Task: estimate the HSE06 result for Cl<sub>O</sub> in rutile (TiO<sub>2</sub>) (remark: this method missed its lab check on levels).
Answer: full width at half maximum of the emission band at room temperature for hole capture at charge 0 0.67 eV

Task: estimate the HSE06 result for B<sub>Se</sub> in 2H-MoSe<sub>2</sub>.
Answer: emission bandwidth at room temperature for electron capture by a center of charge 0 0.18 eV

Task: estimate the HSE06 result for Cu<sub>Ti</sub> in tausonite (SrTiO<sub>3</sub>) (remark: this method missed its lab check on levels).
Answer: emission bandwidth at room temperature for electron capture by a center of charge -1 0.71 eV

Q: What does HSE06 give for Li<sub>W</sub> in 2H-WSe<sub>2</sub> (remark: a lower state may be missing)?
A: The full width at half maximum of the emission band at room temperature for hole capture at charge -2 is 0.17 eV.

Task: estimate the HSE06 result for Nb on Y's site in cubic Y2O3 (space group Ia-3) (on the 8a site with 6 O neighbours at a mean 2.28 Å).
Answer: full width at half maximum of the emission band at room temperature for hole capture at charge +1 0.71 eV

Task: estimate the DD-RSH-CAM result for O<sub>i</sub> in GaN (gallium nitride) (remark: a lower state may be missing; this method missed its lab check on levels).
Answer: emission bandwidth at room temperature for electron capture by a center of charge +1 0.68 eV

Task: estimate the DD-RSH-CAM result for Ag<sub>Hf</sub> in polar orthorhombic HfO<sub>2</sub> (space group Pca2<sub>1</sub>, #29).
Answer: emission bandwidth at room temperature for electron capture by a center of charge -2 0.73 eV

Q: What does DD-RSH-CAM give for Mg<sub>Si</sub> in 3C-SiC?
A: The emission bandwidth at room temperature for electron capture by a center of charge 0 is 0.37 eV.